Calculated properties

Crystal  Space group  Method  Result
tetragonal Mg2Pd5Au  I4/mmm, #139  r²SCAN  principal EFG component Vzz at the Au site -13.9 ×10²¹ V/m²; quadrupole asymmetry parameter for gold 0.00
rhombohedral WPd2Au  R-3m, #166  r²SCAN  principal EFG component Vzz at the Au site 13.3 ×10²¹ V/m²; quadrupole asymmetry parameter for gold 0.00; magnitude of CQ(Au) 176 MHz; highest-frequency Au NQR line 87.8 MHz
orthorhombic Nb2PtGa  Pmmm, #47  r²SCAN  principal EFG component Vzz at the Pt site -16.4 ×10²¹ V/m²; quadrupole asymmetry parameter for platinum 0.86
monoclinic HgTcO4Cl  C2/m, #12  r2SCAN+rVV10  principal EFG component Vzz at the Hg site -42.8 ×10²¹ V/m²; quadrupole asymmetry parameter for mercury 0.04; magnitude of CQ(Hg) 401 MHz; highest-frequency Hg NQR line 200 MHz
monoclinic NiIrSe4  P2/m, #10  r2SCAN+rVV10  principal EFG component Vzz at the Ir site 10.1 ×10²¹ V/m²; quadrupole asymmetry parameter for iridium 0.75; magnitude of CQ(Ir) 198 MHz; highest-frequency Ir NQR line 108 MHz
orthorhombic Ba3Ag9Au2  Immm, #71  r²SCAN  principal EFG component Vzz at the Au site 18.5 ×10²¹ V/m²; quadrupole asymmetry parameter for gold 0.14; magnitude of CQ(Au) 244 MHz; highest-frequency Au NQR line 122 MHz
Co5NiIr6  Immm  r²SCAN  principal EFG component Vzz at the Ni site 0.37 ×10²¹ V/m²; quadrupole asymmetry parameter for nickel 0.65; magnitude of CQ(Ni) 1.47 MHz
cubic Hg2Mn2SF6  Fd-3m, #227  r2SCAN+U  principal EFG component Vzz at the Hg site -47.8 ×10²¹ V/m²; quadrupole asymmetry parameter for mercury 0.00; magnitude of CQ(Hg) 447 MHz; highest-frequency Hg NQR line 224 MHz
La4IrPd  C2/c  r²SCAN  principal EFG component Vzz at the Ir site -28.9 ×10²¹ V/m²; quadrupole asymmetry parameter for iridium 0.58; magnitude of CQ(Ir) 571 MHz; highest-frequency Ir NQR line 301 MHz
MoPt2  I4/mmm  r²SCAN  principal EFG component Vzz at the Mo site -0.08 ×10²¹ V/m²; magnitude of CQ(Mo) 0.045 MHz; highest-frequency Mo NQR line 0.013 MHz; principal EFG component Vzz at the Pt site 3.75 ×10²¹ V/m²; quadrupole asymmetry parameter for platinum 0.00
LaPt2Zn  Pmmn  r²SCAN  principal EFG component Vzz at the Pt site 21.3 ×10²¹ V/m²; quadrupole asymmetry parameter for platinum 0.07
tetragonal La2Ni3IrAs4  P-4m2, #115  r²SCAN  principal EFG component Vzz at the Ir site -13.1 ×10²¹ V/m²; quadrupole asymmetry parameter for iridium 0.00
AuCr3O8  C2/m  r2SCAN+U  principal EFG component Vzz at the Au site -30.5 ×10²¹ V/m²; quadrupole asymmetry parameter for gold 0.29; magnitude of CQ(Au) 403 MHz; highest-frequency Au NQR line 204 MHz
orthorhombic CaIrZn4  Pmma, #51  r²SCAN  principal EFG component Vzz at the Ir site -13.6 ×10²¹ V/m²; quadrupole asymmetry parameter for iridium 0.19
SrIr2B2  Fddd  r²SCAN  principal EFG component Vzz at the Ir site 33.4 ×10²¹ V/m²; quadrupole asymmetry parameter for iridium 0.18
rhombohedral Sr4Pd2Pt  R-3m, #166  r²SCAN  principal EFG component Vzz at the Pt site 0.88 ×10²¹ V/m²; quadrupole asymmetry parameter for platinum 0.00
BaAuGa2Si  Imm2  r²SCAN  principal EFG component Vzz at the Au site 13.5 ×10²¹ V/m²; quadrupole asymmetry parameter for gold 0.96
monoclinic YBiHgO4  C2/m, #12  r²SCAN  principal EFG component Vzz at the Hg site -67.1 ×10²¹ V/m²; quadrupole asymmetry parameter for mercury 0.10; magnitude of CQ(Hg) 628 MHz; highest-frequency Hg NQR line 314 MHz
tetragonal Nb5Mo4Ir  P4/mmm, #123  r²SCAN  principal EFG component Vzz at the Ir site -24.3 ×10²¹ V/m²; quadrupole asymmetry parameter for iridium 0.00; magnitude of CQ(Ir) 480 MHz; highest-frequency Ir NQR line 240 MHz
monoclinic Ru4Rh3Pt2  C2/m, #12  r²SCAN  principal EFG component Vzz at the Pt site 0.68 ×10²¹ V/m²; quadrupole asymmetry parameter for platinum 0.02
monoclinic CaBeOsO5  C2/c, #15  r²SCAN  principal EFG component Vzz at the Os site 10.7 ×10²¹ V/m²; quadrupole asymmetry parameter for osmium 0.85; magnitude of CQ(Os) 222 MHz; highest-frequency Os NQR line 124 MHz
FeAu2ScO6  C2/c  r2SCAN+U  principal EFG component Vzz at the Au site -10.9 ×10²¹ V/m²; quadrupole asymmetry parameter for gold 0.91; magnitude of CQ(Au) 145 MHz; highest-frequency Au NQR line 81.6 MHz
tetragonal MnRh14Ir  P4/mmm, #123  r²SCAN  principal EFG component Vzz at the Ir site 1.39 ×10²¹ V/m²; quadrupole asymmetry parameter for iridium 0.00
monoclinic HgGaCl3  P21, #4  r2SCAN+rVV10  principal EFG component Vzz at the Hg site -36.4 ×10²¹ V/m²; quadrupole asymmetry parameter for mercury 0.28; magnitude of CQ(Hg) 340 MHz; highest-frequency Hg NQR line 172 MHz